TlVF6 (space group R-3) / r2SCAN meta-GGA / harmonic mean of the directional hole effective masses 1.248 m₀ / G_VRH 5.13 GPa / polycrystalline Young's modulus (Hill) 13.55 GPa / c11 22.56 GPa / c12 10.77 GPa
C2H7N3O2 (space group P-1), at 2 GPa / r²SCAN+D3(BJ) (remark: doubtful) / harmonic mean of the directional hole effective masses 2.943 m₀
C₁₀H₆Cl₂N₂S₂ (space group P1̄), at 4 GPa / rVV10 / harmonic mean of the directional hole effective masses 3.434 m₀
C₅H₆N₂O₅ (space group P1̄) / rVV10 / harmonic mean of the directional hole effective masses 2.189 m₀
Ga6AlPSb6 (space group Imm2), -3% biaxial strain in the (001) plane / r²SCAN+rVV10 / harmonic mean of the directional hole effective masses 0.173 m₀ / strain energy per atom 16.18 meV/atom / avg. in-plane stress (+ = tension) -3.315 GPa
strontium silver selenide SrAg₂Se₂ (space group C2/c) / DFT-LDA / harmonic mean of the directional hole effective masses 0.586 m₀
scandium aluminum gallium nitride ScAl₂Ga₂N₅ (space group C2) / DFT (PBEsol) (remark: doubtful: it relaxed to a cell whose proportions differ from the given one's by over 8%) / harmonic mean of the directional hole effective masses 1.730 m₀ / ΔE relative to the Imm2 ordered structure (40% unlike pairs) 4.338 meV/atom
strontium molybdenum sulfide SrMoS₄ (space group I4₁/amd), +3% biaxial strain in the (001) plane / TASK / harmonic mean of the directional hole effective masses 2.200 m₀
yttrium scandium aluminum nitride YSc₂AlN₄ (space group C2/m), +2% biaxial strain in the (010) plane, other dimensions held / r2SCAN meta-GGA / harmonic mean of the directional hole effective masses 0.420 m₀ / strain energy per atom 12.94 meV/atom / avg. in-plane stress (+ = tension) 8.902 GPa
scandium indium nitride Sc₃InN₄ (space group C2/c), +3% biaxial strain in the (001) plane / r2SCAN meta-GGA / harmonic mean of the directional hole effective masses 0.516 m₀ / avg. in-plane stress (+ = tension) 12.68 GPa
BaPd2S4 (space group P21/m) / r2SCAN meta-GGA (remark: doubtful) / harmonic mean of the directional hole effective masses 1.938 m₀
TiZrSnBaO₆ (space group P4mm), -2.25% biaxial strain in the (001) plane / DFT (PBEsol) / harmonic mean of the directional hole effective masses 0.681 m₀ / strain energy per atom 6.279 meV/atom / avg. in-plane stress (+ = tension) -3.335 GPa
C₃I₃N₃ (space group R3̄c), at 4.5 GPa / HSE06+D3 (remark: doubtful) / harmonic mean of the directional hole effective masses 1.759 m₀
scheelite-type YVO4 (space group I41/a), -4.5% uniaxial strain along [001] / TM (remark: doubtful) / harmonic mean of the directional hole effective masses 2.185 m₀
Ne (space group Fm3̄m), at 4.5 GPa / DFT-LDA (remark: doubtful) / harmonic mean of the directional hole effective masses 3.454 m₀
La₂SiBr₂ (space group R3̄m) / r²SCAN+D3(BJ) (remark: doubtful) / harmonic mean of the directional hole effective masses 0.950 m₀
AlAuGeSe₄ (space group I4̄), on the lattice of AuAlSiSe4 / r2SCAN meta-GGA (remark: doubtful) / harmonic mean of the directional hole effective masses 1.354 m₀
SnHg₂SiP₄ (space group I4̄) / r2SCAN meta-GGA / harmonic mean of the directional hole effective masses 0.189 m₀ / G_VRH 37.70 GPa / polycrystalline Young's modulus (Hill) 96.74 GPa / c11 108.6 GPa / c12 54.90 GPa
CsRbCdFeH6 (space group P3m1) / DFT-LDA (remark: doubtful) / harmonic mean of the directional hole effective masses 7.037 m₀
aluminum gallium telluride AlGaTe₂ (space group Cm) / rVV10 / harmonic mean of the directional hole effective masses 0.169 m₀
AuBr3 (space group P21/c) / r²SCAN+D3(BJ) / harmonic mean of the directional hole effective masses 2.258 m₀
cesium yttrium fluoride Cs₃YF₆ (space group Fm3̄m) / PBEsol+U (remark: doubtful) / harmonic mean of the directional hole effective masses 1.315 m₀
RhBaO₆Br (space group P312) / r2SCAN meta-GGA / harmonic mean of the directional hole effective masses 2.153 m₀ / G_VRH 43.25 GPa / polycrystalline Young's modulus (Hill) 113.7 GPa / c11 205.6 GPa / c12 101.0 GPa
Hg₂Ag₃CuSi₂S₈ (space group P1) / DFT (PBEsol) / harmonic mean of the directional hole effective masses 0.496 m₀
C₂H₁₂Ga₂N₂ (space group P2₁/c), +1.5% shear strain between [001] and [010] / r²SCAN+D3(BJ) (remark: doubtful) / harmonic mean of the directional hole effective masses 3.576 m₀
C10H10Br2N2 (space group P-1) / r²SCAN+D3(BJ) / harmonic mean of the directional hole effective masses 3.828 m₀
GaIn₄B₂N₇ (space group Imm2) / DFT-LDA / harmonic mean of the directional hole effective masses 1.001 m₀
SiC (space group P3m1), +2% uniaxial strain along [1-100] / EV93 / harmonic mean of the directional hole effective masses 0.659 m₀ / median optical transition energy 7.495 eV; vs expt.: unstrained SiC (6H, P63mc): hole mass = 1 m_e (single overall value)
SnIn₂Si₃O₁₁ (space group P1) / mBJ (remark: doubtful) / harmonic mean of the directional hole effective masses 6.121 m₀
GeSe₂ (space group I4̄2d), at 4 GPa / r2SCAN meta-GGA / harmonic mean of the directional hole effective masses 0.360 m₀
kyanite (Al₂SiO₅) (space group P1̄), +1% biaxial strain in the (001) plane / r2SCAN meta-GGA (remark: doubtful: a label or description may not fit the structure that was computed) / harmonic mean of the directional hole effective masses 2.551 m₀ / strain energy per atom 1.991 meV/atom / avg. in-plane stress (+ = tension) 3.813 GPa
C12H6N2O2S2 (space group P21/c), at 2 GPa / TASK (remark: doubtful) / harmonic mean of the directional hole effective masses 6.063 m₀